We ran r2SCAN on FeCo14Ir [Amm2] and found that its partial DOS of Fe 3d states at EF per eV and Fe atom is 0.37, its partial DOS of Co 3d states at EF per eV and Co atom is 0.57 and its partial DOS of Ir 5d states at EF per eV and Ir atom is 0.46.
When Cu2CoSe4 [C2/m] is calculated with r2SCAN, the partial DOS of Cu 3d states at EF per eV and Cu atom is 0.28, the partial DOS of Co 3d states at EF per eV and Co atom is 0.44 and the partial DOS of Se 4p states at EF per eV and Se atom is 0.48.
We ran r2SCAN on Au2CuIn [I-4m2] and found that its partial DOS of Au 5d states at EF per eV and Au atom is 0.068, its partial DOS of Cu 3d states at EF per eV and Cu atom is 0.098, its partial DOS of In 5s states at EF per eV and In atom is 0.12 and its partial DOS of In 5p states at EF per eV and In atom is 0.38.
When LaAuSe [P4/nmm] is calculated with r2SCAN+rVV10, the partial DOS of La 5d states at EF per eV and La atom is 0.28, the partial DOS of La 4f states at EF per eV and La atom is 0.017, the partial DOS of Au 5d states at EF per eV and Au atom is 0.082 and the partial DOS of Se 4p states at EF per eV and Se atom is 0.009.
When Sc3MnB7 [Cmcm] is calculated with r2SCAN, the partial DOS of Sc 3d states at EF per eV and Sc atom is 0.56, the partial DOS of Mn 3d states at EF per eV and Mn atom is 0.87 and the partial DOS of B 2p states at EF per eV and B atom is 0.079.
We ran r2SCAN on Nb6Mo5Zn [Immm] and found that its partial DOS of Nb 4d states at EF per eV and Nb atom is 0.54, its partial DOS of Mo 4d states at EF per eV and Mo atom is 0.52 and its partial DOS of Zn 3d states at EF per eV and Zn atom is 0.028.
When Mg6IrGa2 [P-62m] is calculated with r2SCAN, the partial DOS of Ir 5d states at EF per eV and Ir atom is 0.21, the partial DOS of Ga 4s states at EF per eV and Ga atom is 0.047 and the partial DOS of Ga 4p states at EF per eV and Ga atom is 0.51.
When AgCdCr4Se8 [F-43m] is calculated with r2SCAN, the partial DOS of Ag 4d states at EF per eV and Ag atom is 0.28, the partial DOS of Cd 4d states at EF per eV and Cd atom is 0.021, the partial DOS of Cr 3d states at EF per eV and Cr atom is 0.21 and the partial DOS of Se 4p states at EF per eV and Se atom is 0.45.
When Mg2NiRh [P4/mmm] is calculated with r2SCAN, the partial DOS of Ni 3d states at EF per eV and Ni atom is 0.66 and the partial DOS of Rh 4d states at EF per eV and Rh atom is 0.38.
When Ag7TeSe3 [Cm] is calculated with r2SCAN, the partial DOS of Ag 4d states at EF per eV and Ag atom is 0.21, the partial DOS of Te 5s states at EF per eV and Te atom is 0.005, the partial DOS of Te 5p states at EF per eV and Te atom is 1.23 and the partial DOS of Se 4p states at EF per eV and Se atom is 0.92.
We ran r2SCAN on Y4AsPSe2 [P2/m] and found that its partial DOS of Y 4d states at EF per eV and Y atom is 0.58, its partial DOS of As 4s states at EF per eV and As atom is 0.003, its partial DOS of As 4p states at EF per eV and As atom is 0.077, its partial DOS of P 3p states at EF per eV and P atom is 0.063 and its partial DOS of Se 4p states at EF per eV and Se atom is 0.077.
We ran r2SCAN on Gd5Ga3 [P4/ncc] and found that its partial DOS of Gd 5d states at EF per eV and Gd atom is 0.80, its partial DOS of Gd 4f states at EF per eV and Gd atom is 0.026, its partial DOS of Ga 4s states at EF per eV and Ga atom is 0.013 and its partial DOS of Ga 4p states at EF per eV and Ga atom is 0.39.
We ran r2SCAN on Zr2Mo [Cmcm] and found that its partial DOS of Zr 4d states at EF per eV and Zr atom is 0.80 and its partial DOS of Mo 4d states at EF per eV and Mo atom is 1.03.
When Ti6IrGa [Pm-3] is calculated with r2SCAN, the partial DOS of Ti 3d states at EF per eV and Ti atom is 0.73, the partial DOS of Ir 5d states at EF per eV and Ir atom is 0.20, the partial DOS of Ga 4s states at EF per eV and Ga atom is 0.015 and the partial DOS of Ga 4p states at EF per eV and Ga atom is 0.087.
We ran r2SCAN on Ca5Ni3 [I4/mcm] and found that its partial DOS of Ca 3d states at EF per eV and Ca atom is 0.39 and its partial DOS of Ni 3d states at EF per eV and Ni atom is 0.39.
When LaRhSb2 [P4/nmm] is calculated with r2SCAN+rVV10, the partial DOS of La 5d states at EF per eV and La atom is 0.64, the partial DOS of La 4f states at EF per eV and La atom is 0.11, the partial DOS of Rh 4d states at EF per eV and Rh atom is 0.78, the partial DOS of Sb 5s states at EF per eV and Sb atom is 0.035 and the partial DOS of Sb 5p states at EF per eV and Sb atom is 0.35.
We ran r2SCAN on HfZn16 [Cmcm] and found that its partial DOS of Hf 5d states at EF per eV and Hf atom is 0.74 and its partial DOS of Zn 3d states at EF per eV and Zn atom is 0.006.
When Sc4Ni2Rh [R-3m] is calculated with r2SCAN, the partial DOS of Sc 3d states at EF per eV and Sc atom is 0.43, the partial DOS of Ni 3d states at EF per eV and Ni atom is 0.26 and the partial DOS of Rh 4d states at EF per eV and Rh atom is 0.10.
When Tb3Tl5 [Cmcm] is calculated with r2SCAN, the partial DOS of Tb 5d states at EF per eV and Tb atom is 0.71, the partial DOS of Tl 6s states at EF per eV and Tl atom is 0.034 and the partial DOS of Tl 6p states at EF per eV and Tl atom is 0.28.
We ran r2SCAN on Ti3AuC2 MAX phase and found that its partial DOS of Ti 3d states at EF per eV and Ti atom is 0.84, its partial DOS of Au 5d states at EF per eV and Au atom is 0.095 and its partial DOS of C 2p states at EF per eV and C atom is 0.093.
When Mg6Cu7 [R-3m] is calculated with r2SCAN, the partial DOS of Cu 3d states at EF per eV and Cu atom is 0.086.
We ran r2SCAN on Nb5B2Sb [I4/mcm] and found that its partial DOS of Nb 4d states at EF per eV and Nb atom is 0.40, its partial DOS of B 2p states at EF per eV and B atom is 0.057, its partial DOS of Sb 5s states at EF per eV and Sb atom is 0.010 and its partial DOS of Sb 5p states at EF per eV and Sb atom is 0.027.
We ran r2SCAN on Ca2NiAl3 [P63/mmc] and found that its partial DOS of Ca 3d states at EF per eV and Ca atom is 0.30, its partial DOS of Ni 3d states at EF per eV and Ni atom is 0.47 and its partial DOS of Al 3p states at EF per eV and Al atom is 0.43.
We ran r2SCAN on SrCuAl3 [I4mm] and found that its partial DOS of Sr 4d states at EF per eV and Sr atom is 0.41, its partial DOS of Cu 3d states at EF per eV and Cu atom is 0.079 and its partial DOS of Al 3p states at EF per eV and Al atom is 0.32.